Calculated properties

1. CHF3 adsorbed on hydroxylated rutile SnO2(110), with 4.7 terminal OH and 4.7 bridging OH per nm², coverage 0.78 per nm², intact: HSE06-D3//r2SCAN+rVV10 (remark: not checked against measurements; depends on the slab's thickness) Ead (negative values indicate attraction to the surface) -0.29 eV
2. amorphous In-Ga-Zn oxide (In:Ga:Zn = 3:1:1), O atom (bonded to 2 In and 1 Zn; 3.91 Å from the defect) at an O vacancy holding one H (charge +1; as H on metal; the missing O was bonded to 1 In and 3 Zn; nearest metals Zn at 2.0 Å, Zn at 2.1 Å, Zn at 2.4 Å, In at 2.5 Å and In at 3.0 Å): HSE06 on r2SCAN geometries (remark: such values missed their lab check; a learned potential made the glass) NQCC C_Q for ¹⁷O 5.12 MHz
3. added fluorine atom in amorphous W2N, no ZPVE, mean of per-cell values: RPBE on rescaled r2SCAN geometries (remark: not checked against measurements; the glass itself settled at a site, which makes this unsure; a most stable site has a host atom moved to another place, and a lower one may have been missed; a cell of the glass isn't fully settled; a learned potential made the glass) ΔE_sol per atom from F2(g) at the lowest-energy site -2.37 eV
4. amorphous HfO2 surface with an OH density of 6.7 nm⁻², reaction O-[C3H9Si]* + HfCl4 → O-HfCl3* + [C3H9Si]Cl at a full inhibitor layer of (dimethylamino)trimethylsilane (bound by SiMe3(NMe2) + H* → SiC3H9* + C2H7N; 2.5 per nm²), less one molecule per cell,, 1.19 nm² surface unit cell: r2SCAN+rVV10 (remark: not checked against measurements; one patch of a glass that a learned potential made) apparent activation energy relative to the separated reactants -0.13 eV, surface reaction barrier starting from the adsorbed state 2.28 eV, ΔE_rxn (separated reactants → adsorbed products) -1.19 eV, E(separated products) − E(separated reactants) -0.52 eV
5. thermal ALD of RhAl on Al/Rh-terminated RhAl(110) from [RhCl(PF3)2]2, then Al(N(CH3)2)3, then H2, doses: 10 Pa for 2 s then 100 Pa for 10 s then 100 Pa for 10 s, with 5 s purges: a mean-field microkinetic model on optB88-vdW//rev-vdW-DF2 (worse than guessing on published processes) (remark: this model missed its lab check; growth from the precursor alone may be false; self-limited growth, with solid C favoured) net Al loading per cycle at T = 200 °C 8.6 atoms/nm², net Rh loading per cycle at T = 200 °C 8.6 atoms/nm²
6. single W adatom on Ta(110) covered by one pseudomorphic Ti layer: transition-state theory on RPBE with PBEsol's prefactor (remark: not checked against measurements; the added element's arrangement is assumed; the prefactor is assumed, and may be tenfold off) per-path rate constant for adatom exchange with a surface atom at 25 °C 0.15 s⁻¹, per-path rate constant for adatom exchange with a surface atom at 100 °C 72 s⁻¹, per-path rate constant for adatom exchange with a surface atom at 250 °C 86000 s⁻¹, per-path rate constant for adatom exchange with a surface atom at 400 °C 4.3e+06 s⁻¹
7. InMe3 adsorbed on bare α-quartz SiO2(0001), closed by siloxane bridges, undissociated, 0.70 molecules/nm²: HSE06-D3//r2SCAN+rVV10 (remark: not checked against measurements) Ead (negative values indicate attraction to the surface) -0.63 eV
8. HNMe2 adsorbed on hydroxylated wurtzite ZnO(0001), with 5.6 bridging OH per nm², undissociated, 0.92 molecules/nm²: RPBE-D3//r2SCAN+rVV10 (remark: not checked against measurements; the slab has an unscreened polarization field; a bond of the surface opens) Ead (negative values indicate attraction to the surface) -1.17 eV
9. gaseous AlCl3(NCMe)⁻, doublet, anion of: (acetonitrile)trichloroaluminium: ωB97X-D3(BJ) central atom–ligand distance d(Al–Cl) 2.157 angstrom, r(Al-N) 1.835 angstrom, minimum Cl-Al-Cl angle 109 °, largest angle subtended at Al by two Cl atoms 110 °, smallest Cl–Al–N valence angle 108 °, θ_max(Cl–Al–N) 113 °
10. F-Si(100) surface (2×1, 1 F on each dimer atom), etch step (*Si)2CF2 + HF(g) → (*Si)CHF2 + *SiF (HF breaking the C-Si back bond; once the site has reacted with 1 F2; C in place of the reacting Si atom), 1.18 nm² supercell: HSE06-D3(BJ)//r2SCAN+rVV10 with a ωB97M-V cluster correction (remark: r2SCAN+rVV10 missed its lab check on barriers) E_act (adsorbed reactants → TS) 2.26 eV, ETS (relative to separated reactants) 2.00 eV, activation energy of the reverse reaction 3.22 eV, overall barrier height (largest energy of any state relative to any preceding state) 2.26 eV
11. InGaZnO4 (amorphous, low density, 5.24 g/cm³), In atom (bonded to 5 O; 2.53 Å from the defect) at an O vacancy (charge 0; the missing O was bonded to 1 In, 1 Ga and 1 Zn; nearest metals Zn at 1.6 Å, Ga at 1.8 Å, In at 2.5 Å, Zn at 2.6 Å and In at 3.1 Å): r2SCAN (remark: not checked against measurements; a learned potential made the glass; with the core hole its sign may differ) initial-state indium 1s core-electron binding energy minus its mean value in the film without defects 0.38 eV, initial-state chemical shift of the In 1s XPS binding energy from the same atom's defect-free value -0.20 eV
12. bare Mo(110) slab, surface Mo atom (bonded to 10 Mo, and to N of the adsorbate; 0.1 Å above the adsorbate-free surface's top heavy atom) beside intact adsorbed NEt3, surface coverage 0.89 nm⁻²: PBEsol ΔSCF on r2SCAN+rVV10 geometries (remark: its lab check passed, but had no case like this) Mo 3d5/2 core-level binding energy (CLBE, Fermi-level reference, aligned to one measured peak) 227.79 eV, ΔBE(Mo 3d5/2) vs. the substrate peak -0.11 eV
13. isolated Ru adatom on an unsupported hBN monolayer: rev-vdW-DF2 (remark: the conduction band edge is a weakly bound state; such values missed their lab check) donor level (+1/0) below Ec 4.18 eV, acceptor level (0/-1) below Ec 0.52 eV
14. adlayer of NH on the Si termination of Mo3Si(110), 1.35 nm² surface supercell: RPBE//rev-vdW-DF2 (remark: not checked against measurements) E_f per adsorbate at 0.7 nm⁻² (average, referenced to NH3(g) and H2(g)) 0.12 eV, E_f per adsorbate at 3.0 nm⁻² (average, referenced to NH3(g) and H2(g)) 0.09 eV, E_f per adsorbate at 5.9 nm⁻² (average, referenced to NH3(g) and H2(g)) 0.09 eV, E_f per adsorbate at 8.9 nm⁻² (average, referenced to NH3(g) and H2(g)) 0.19 eV
15. gas-phase dissociation i-C3F7⁻ → C3F6⁻ + F, parent molecule: heptafluoroisopropyl radical: ωB97M-V//ωB97X-D3(BJ) (remark: not checked against measurements) dissociation energy (T = 0 K) 5.13 eV
16. RhSi [Pnma], Rh on Si's site paired with one Si vacancy: RPBE (remark: the same calculation in r2SCAN missed its lab check on diffusion in compounds; a lower path may exist) activation energy for migration along [100] 1.44 eV, total activation enthalpy of diffusion along [100], ΔHf + ΔHm, at stoichiometry and 300 °C 5.91 eV, migration barrier along b 0.77 eV, activation energy for diffusion along b (formation + migration), stoichiometric crystal at 300 °C 5.25 eV, migration energy along the c axis 1.44 eV, Ea of diffusion along [001], formation energy included, stoichiometric material at 300 °C 5.91 eV
17. Cu(111) with a terrace F density of 1.1 per nm², etch step *Cu + *F → CuF(g) (the Cu is an adatom, and takes F from the terrace), surface unit cell of 0.88 nm²: rev-vdW-DF2//r2SCAN+rVV10 (remark: not checked against measurements) forward activation energy 0.13 eV, reverse reaction barrier with the products still adsorbed 0.19 eV, largest cumulative energy rise from any state to a later one on the reaction and desorption pathway 2.37 eV
18. Au2Y [I4/mmm, No. 139]: r2SCAN lattice parameter a 3.726 angstrom, unit cell dimension c 9.017 angstrom; vs experimental value: a = 3.691, c = 8.959 Å (MoSi2 type)
19. the aqueous cleavage of the Si-Ge bond of Si(GeH3)3-GeH3 (a cluster model of SiGe) by F⁻, 3 further explicit waters, etchant at 1 mol/L, associative path: ωB97M-V/SMD//B3LYP-D4 (remark: this method missed its lab check; the change with temperature is unreliable; ωB97M-V's barriers for Ge and SiGe are far above those from measured etch rates) Gibbs free energy barrier at 80 °C (largest rise from the reactants or any preceding minimum) 114.7 kJ/mol, log10 of the per-bond transition state theory rate in s⁻¹ at 80 °C in 1 M etchant -4.1
20. reaction AlH(Cp)* → AlH* + (Cp)* on Al/Ir-terminated IrAl(110): rev-vdW-DF2 (remark: this method missed its lab check; only an estimate, as no saddle converged) forward barrier Ea,fwd, referenced to the adsorbed reactant 0.76 eV
21. Hf0.5Zr0.5O2:La,Y (P21/c monoclinic), La on 3.12% and Y on 3.12% of cation sites, compensating vacancies on 1.56% of O sites, no applied stress, one SQS realization with cell contents Hf15Zr15LaYO63: r2SCAN+rVV10 CN_eff(La) 5.8, average bond length lav of La 2.364 angstrom, CN_eff(Hf) 6.6, average bond length lav of Hf 2.124 angstrom, CN_eff(Zr) 6.6, average bond length lav of Zr 2.141 angstrom
22. an extra Al atom in amorphous In2O3, Fermi level at mid-gap: PBEsol on r2SCAN geometries (remark: not checked against measurements; a learned potential made the glass) thermodynamically stable charge state 3 e
23. Cl segregant at the O-terminated Cu(111)/SiO2(0001) coincidence interface (SiO2 as α-quartz), ground-state interstitial site, one solute per 0.66 nm² of interface, 4:1 surface-cell match, rotation angle 0°, SiO2 under 2.8% and 2.8% in-plane strain: r2SCAN (remark: not checked against measurements; an idealized interface, with no sites tried inside the SiO2) dopant or impurity segregation energy, bulk Cu substitutional site as zero (negative if trapped) -1.99 eV
24. MgO, (Va(O) + N(O)) complex, in the lowest-lying minimum on its diffusion path: HSE06 (remark: a rival form or path lies close; not checked against measurements) relaxation volume of the defect with charge +1, electron chemical potential at the VBM 7.3 Å3, relaxation volume in charge state +1 with the Fermi level at the conduction band minimum 17.7 Å3